r2SCAN+rVV10 with HSE06 band edges run on C2/m Gd₃BiO₃(001)/P6₃/mmc MoSe₂(0001) interface, coincidence cell 2 (remark: 4f levels left out) finished: valence offset (film less substrate) = 1.75 eV, conduction offset (film less substrate) = 0.974 eV
r2SCAN+rVV10 with HSE06 band edges run on β-gallia-type Ga₂O₃(100)–Ni(111) interface finished: electron barrier = 0.537 eV; vs experimental value: Ni on Ga2O3: Schottky barrier for electrons 1.13 eV (film, XPS)